Computed values

DFT-PBEsol run on cubic perovskite calcium ruthenium trioxide, at 2.5 GPa finished: average DOS within approximately ±0.2 eV of the Fermi level = 0.584 states/eV per atom, spin polarisation near the Fermi level = 10.80 %, maximum atom-resolved spin moment = 0.691 μ_B
DFT-r2SCAN run on InGaAs2 (space group Aem2), uniaxial [001] strain of -1.5% finished: atomic volume = 25 A^3/atom